Computed values

TaPtS2Te2 [P2/m] | rev-vdW-DF2 | mean distance between the tantalum site and the 4 closest atoms 2.467 Å